Calculated properties

| Compound | Symmetry | System | Functional | Remark | Result | measured |
|---|---|---|---|---|---|---|
| rubidium hydrogen sulfate | Pc | - | r²SCAN | - | conduction-band density-of-states effective mass 0.52 m0; effective density of states at the conduction band edge at 300 K 9.5e+18 cm⁻³; E_CB2 − E_CB1 0.81 eV; mh* 29 m0; mdh* 15 m0; effective density of states in the valence band at 300 K 1.4e+21 cm⁻³ | - |
| SrCr2F6 | C2/m | - | r²SCAN + SOC | - | MCA constant 0.98 MJ/m³; MCA energy 0.42 meV per magnetic atom | - |
| C21H15NO8 | P1 | - | r²SCAN+rVV10 shifted to the HSE06 gap | - | direct absorption edge (α = 1 μm⁻¹) 3.71 eV; calculated absorption onset relative to the band gap 0.11 eV; direct absorption edge (α = 10 μm⁻¹) 3.74 eV; direct-transition absorption coefficient α(589 nm) 0.00 per μm; photovoltaic efficiency limit of a 0.5 μm film from direct optical transitions 0.5 % | - |
| K2HoScTe4 | P2/m | - | HSE06 | 4f levels left out | calculated Eg 1.7 eV | - |
| Y11Ta5O28 | Pm | - | r²SCAN shifted to the HSE06 gap | - | calculated absorption onset relative to the band gap 0.24 eV; direct absorption edge (α = 10 μm⁻¹) 2.81 eV; direct-transition absorption coefficient α(589 nm) 0.65 per μm; photovoltaic efficiency limit of a 0.5 μm film from direct optical transitions 17.6 % | - |
| Ni9PdSb2 | P4/mmm | - | r²SCAN | - | density of states at the Fermi energy including spin-orbit interaction 0.78 per eV per atom | - |
| PdTeSe2 | P2/c | - | r²SCAN | - | 450 nm reflectance 60 %; 550 nm reflectance 65 %; 633 nm reflectance 64 %; 650 nm reflectance 64 % | - |
| YMg2Au4Sn | R-3m | - | r²SCAN | - | density of states at the Fermi energy including spin-orbit interaction 0.34 per eV per atom | - |
| Rb2SnGe3O9 | P63/m | 119Sn Mössbauer spectrum | r²SCAN | - | Sn IS vs. CaSnO3 or SnO2 -0.12 mm/s; quadrupolar splitting for Sn 0.17 mm/s; EFG Vzz (Sn) -1.99 ×10²¹ V/m²; asymmetry parameter of the electric field gradient at Sn 0.00 | - |
| Ce8TaS17 | C2/m | - | r²SCAN | - | saturation magnetization 0.058 T; degree of spin polarisation at the Fermi energy 100 % | - |
| AGGS | P1 | - | HSE06 | - | calculated Eg 2.6 eV | AgGaGeS4 (Fdd2): band gap = 2.8 eV |
| BaSrAg2Zn2 | P-3m1 | - | r²SCAN | - | average Bader volume of Ba 30.0 Å³; average Bader volume of Sr 20.6 Å³; average Bader volume of Ag 31.6 Å³; average Bader volume of Zn 25.3 Å³ | - |
| potassium osmate | C2/m | - | r²SCAN shifted to the HSE06 gap | - | n (λ = 589 nm, E nearly ⊥ ab) 1.86; 589 nm refractive index along an indicatrix axis inclined at 9° to a 1.92; refractive index at 589 nm in a direction 7° from the b axis 1.94 | - |
| Hf3IrN | Cmcm | - | r²SCAN | - | E_f -1.3 eV/atom | - |
| Fe3Ni | I4/mmm | - | r²SCAN | - | ε2^inter(3 eV) 13; ε2^inter(5 eV) 6.1 | - |
| ScCo2Sb | Fm-3m | - | r²SCAN | - | density of states at the Fermi level 0.16 per eV per atom | - |
| Ba8SbAs3Br4 | R-3m | - | r²SCAN+rVV10 | - | As 4s PDOS per atom integrated over occupied states 1.8; occupied As 4s band centre relative to the VBM -8.41 eV; As 4p PDOS per atom integrated over occupied states 5.0; occupied As 4p band centre relative to the VBM -0.47 eV; Br 4p PDOS per atom integrated over occupied states 5.8; occupied Br 4p band centre relative to the VBM -4.29 eV | - |
| V3O4F2 | P-1 | - | r²SCAN+U | - | Curie temperature (Tc) 153 K; magnetic ordering temperature in the mean-field approximation 248 K; Curie–Weiss temperature 197 K; spin-wave bandwidth 191 meV; spin wave stiffness D 93 meV Å²; exchange stiffness coefficient 1.9 pJ/m | - |
| B2 ErAu | - | - | r²SCAN | - | shear elastic modulus 37.2 GPa; modulus of elasticity 99.7 GPa; negative ratio of transverse to axial strain 0.34; calculated density 13.7 g/cm3; K 103 GPa; universal anisotropy index (5G_V/GR + KV/KR − 6) 0.01 | - |
| GaPoBr | Pnnm | - | r²SCAN+rVV10 shifted to the HSE06 gap | - | calculated absorption onset relative to the band gap 0.04 eV; direct absorption edge (α = 10 μm⁻¹) 2.85 eV; direct-transition absorption coefficient α(589 nm) 1.2 per μm; photovoltaic efficiency limit of a 0.5 μm film from direct optical transitions 19.9 % | - |
| Cs2NaTiF6 | C2/m | - | r²SCAN+U | - | effective electron mass in the b direction 38 m0 | - |
| C9H6F3NOS | P2_1 | - | r²SCAN+rVV10 | - | effective electron mass in the b direction 1.9 m0; electron effective mass at 4° from the normal to the bc plane 14 m0; electron effective mass me* at 4° from c 37 m0 | - |
| BaCe2Si2S8 | Cc | - | r²SCAN+rVV10 | - | calculated Eg 1.0 eV | - |
| trirutile nickel antimonate | - | - | r²SCAN+U | - | slope of ln(magnetic moment) vs. ln(volume) -0.02; K 199 GPa | - |